Calculated properties

| compound | theory | remark | adsorption energy from the free atom (negative if bound) [eV] |
|---|---|---|---|
| one Ti adatom on strained Cu(111) (ε<sub>xx</sub> = ε<sub>yy</sub> = +3%) | RPBE | the same calculation in r2SCAN+rVV10 missed its lab check on metal adatoms | -2.859 |
| Ge adatom on Mo(211) | r2SCAN+rVV10 | not checked against measurements; the slab's magnetism may be an artefact | -5.792 |
| isolated Mo adatom on Pt(111) covered with 0.25 ML of I | PBEsol | the same calculation in r2SCAN+rVV10 missed its lab check on metal adatoms; functionals disagree on its spin; the added element's arrangement is assumed | -6.302 |
| a single Co adatom on Al(111) with Ir in a quarter of its top layer | r2SCAN+rVV10 | this method missed its lab check on metal adatoms; a lower site may have been missed; the adatom is metastable, as it's lower once it enters or rearranges the surface; the added element's arrangement is assumed | -2.911 |
| a single Ag adatom on bare Si(100), with buckled dimers (p(2×2)) | rev-vdW-DF2 | the same calculation in r2SCAN+rVV10 missed its lab check on metal adatoms | -2.393 |
| Pd adatom on Rh(100) | PBEsol | the same calculation in r2SCAN+rVV10 missed its lab check on metal adatoms | -4.247 |